* InGaZnO4 (amorphous, low density, 5.53 g/cm³), Zn atom (bonded to 3 O; to 4 O without the defect; 2.45 Å from the defect) at an O vacancy (charge 0; the missing O was bonded to 2 Ga and 3 Zn; nearest metals Zn at 1.7 Å, Ga at 1.7 Å, Ga at 2.3 Å, Zn at 2.4 Å and Zn at 2.5 Å): DFT (r2SCAN) (remark: such values missed their lab check; a learned potential made the glass) C_Q (e²qQ/h) of ⁶⁷Zn -48.9 MHz, quadrupolar asymmetry parameter ηQ 0.82